When the reaction Si4H10(g) → Si2H5* + Si2H5* (dissociative adsorption) at two bonded surface atoms (bare Ge and bare Ge) on otherwise H-covered Ge(110) (1.36 nm² cell) is calculated with r2SCAN+rVV10, the length of the shorter of the two newly formed Si–Ge bonds in the product is 2.40 Å and the longer of the two new Si-Ge bond distances in the product is 2.41 Å.
We ran r2SCAN+rVV10 on the reaction Si3H8(g) → Si2H5* + SiH3* (dissociative adsorption) at the two atoms of one dimer (bare Ge and bare Ge) on H/Si(001)-(2×1), H-covered everywhere but the reaction site (2.36 nm² supercell) and found that its length of the shorter of the two newly formed Si–Ge bonds in the product is 2.37 Å and its longer of the two new Si-Ge bond distances in the product is 2.38 Å.